First-principles data

| compound | space group | case | functional | remark | highest zone-center phonon [cm⁻¹] |
|---|---|---|---|---|---|
| Co2SnZn | Fm-3m | +1.6% biaxial strain in the (110) plane | GGA-PBEsol | without LO-TO splitting | 236 |
| FeRh2In | P4/mmm | at 12 GPa | SevenNet-l3i5 (machine-learned potential) | without LO-TO splitting | 227 |
| Ga2GeRb2Si | P-6m2 | +3% biaxial strain in the (0001) plane | BEEF-vdW | without LO-TO splitting | 267 |
| NiPdPt8 | P4/m | -0.8% biaxial strain in the (001) plane | EAM (force field) | without LO-TO splitting | 191 |
| AuV8 | I4/mmm | -2% biaxial strain in the (001) plane | r²SCAN | without LO-TO splitting | 349 |
| tetragonal CHN | - | at 3 GPa | vdW-DF-C09 | without LO-TO splitting | 2775 |
| GaH4Rb | F-43m | - | r²SCAN | without LO-TO splitting | 1868 |
| Co2LaLuSi2 | Imma | -1.2% uniaxial strain along [100] | PET-OMat-S (machine-learned potential) | doubtful: it relaxed to a cell whose proportions differ from the given one's by over 8%; without LO-TO splitting | 367 |
| PdSb3Ta2 | P-4m2 | - | HSE | without LO-TO splitting | 201 |
| AlB2-type zirconium diboride | P6/mmm | - | GGA-PBEsol | without LO-TO splitting | 788 |
| CsCl-type LiPd | - | - | LDA | without LO-TO splitting | 410 |
| NbRhIr2 | P4/mmm | on the lattice of NbRhCo2 | GGA-PBEsol | without LO-TO splitting | 292 |
| Ni2PtSc | P4/mmm | at 10 GPa | r²SCAN | without LO-TO splitting | 300 |
| Ba4BrI4P | C2/m | -0.8% biaxial strain in the (100) plane | GGA-PBEsol | without LO-TO splitting | 195 |
| As4BeGeMgSi | I-4 | on the lattice of MnBeGeSiAs4 | GGA-PBEsol | without LO-TO splitting | 504 |
| AlC2Nb2 | Immm | - | MACE-MPA-0 (machine-learned potential) | without LO-TO splitting | 558 |